Computed values

Compound; Space group; System; Theory; Remark; Result
CrTiCN; No. 8; at 4.5 GPa; r2SCAN; -; net magnetic moment 0.0 μB/atom
PbZn₂PAs; No. 99; -; SCAN; doubtful: the gap is so narrow that the bands may be crossed or inverted; theoretical smallest direct gap 0.854 eV
Hf3TiS8; P2/m; -0.75% biaxial strain in the (001) plane; PBE+D3(BJ); -; "hole mass (harmonic mean over directions) 0.567 m_e; energy relative to the unstrained cell 1.414 meV/atom; mean in-plane stress, positive in tension -1.328 GPa"
Zr2MoHfSi4; Pm; -; LDA; -; theoretical band gap 0.0 eV
PbHgS₂; No. 160; at 4.5 GPa; r²SCAN+D3(BJ); -; theoretical smallest direct gap 1.343 eV
In₃Al₃P₂As₄; No. 8; -; PBEsol+D3; -; hole mass (harmonic mean over directions) 0.176 m_e
GeSb2Se2Te2; -; sheet, +0.75% uniaxial strain along a shortest lattice vector; rVV10; doubtful; electron affinity 5.7 eV
ordered Ge₀.₈₇₅Sn₀.₁₂₅; No. 156; -; PET-MAD-S 1.6 (machine-learned potential); -; formation energy 0.0 eV/atom